DFT results

## Y5Ir2Pd in #140
r2SCAN meta-GGA results
per-atom electron population of the occupied Y(4d) states: 2.0
centroid of the occupied Y 4d PDOS (EF = 0): -2.21 eV
per-atom electron population of the occupied Ir(5d) states: 8.1
centroid of the occupied Ir 5d PDOS (EF = 0): -2.78 eV
per-atom electron population of the occupied Pd(4d) states: 9.3
centroid of the occupied Pd 4d PDOS (EF = 0): -3.02 eV

## Cu2MgGeTe4 in #121
r²SCAN+rVV10 results
avg. Bader vol. (Cu): 17.0 Å^3
avg. Bader vol. (Mg): 7.8 Å^3
avg. Bader vol. (Ge): 21.1 Å^3
avg. Bader vol. (Te): 40.3 Å^3

## PbFeCl5 in #15
r²SCAN+U+rVV10 results
electron density-of-states effective mass: 17 m₀
effective density of states for electrons at T = 300 K: 1.7e+21 per cm³
separation between the lowest conduction band and the next one of the same spin: 0.00 eV
effective mass of holes: 0.66 m₀
valence-band density-of-states effective mass: 2.8 m₀
effective valence band density of states (300 K): 1.2e+20 per cm³

## Ba3BiN2 in Cmcm
r²SCAN+rVV10 results
energy above the convex hull: 87 meV per atom
atomisation energy per atom: 4.04 eV/atom
crystallographic density Dx: 5.89 g cm⁻³
formation energy per atom including spin-orbit coupling: -0.890 eV/atom

## Cs3GdF6 in #87
HSE06 hybrid DFT results
computed minimum direct band gap: 7.79 eV

## Y2Zn16Ga in R3m
r2SCAN meta-GGA results
per-atom electron population of the occupied Y(4d) states: 3.0
centroid of the occupied Y 4d PDOS (EF = 0): -2.29 eV
per-atom electron population of the occupied Zn(3d) states: 10
centroid of the occupied Zn 3d PDOS (EF = 0): -7.94 eV
per-atom electron population of the occupied Ga(4s) states: 1.6
centroid of the occupied Ga 4s PDOS (EF = 0): -6.84 eV

## Y2CoIr4Si3 in P-4m2
r2SCAN meta-GGA results
mean atomic volume: 17 A^3/atom

## Zr2TiNi3PdAs4 in #6
r2SCAN meta-GGA results
nearest-neighbour bond length d(Ni–As): 2.35 angstrom
nearest-neighbour bond length d(Pd–As): 2.44 angstrom
nearest-neighbour bond length d(Zr–As): 2.61 angstrom
nearest-neighbour bond length d(Ti–As): 2.64 angstrom

## Sc4ZnC2Bi in #187
r2SCAN meta-GGA results
inverse volume compressibility: 88.6 GPa

## Ir6Sn5B2 in P-62m
r2SCAN meta-GGA results
ħω_p (intraband, unscreened): 3.25 eV
minimum unscreened plasma energy over polarizations: 2.94 eV
solar absorptivity of the opaque material: 49 %
T_lum (film thickness 10 nm): 28 %
mean imaginary part of the interband dielectric function from 800 to 2500 nm: 30

## Zr2PI2 in P-3m1
r²SCAN+rVV10 results
mean atomic volume: 27 A^3/atom

## LaRhC2 in #38
r2SCAN meta-GGA results
mean atoms-in-molecules (AIM) charge on La: 1.75 e
mean atoms-in-molecules (AIM) charge on Rh: -0.21 e
mean atoms-in-molecules (AIM) charge on C: -0.77 e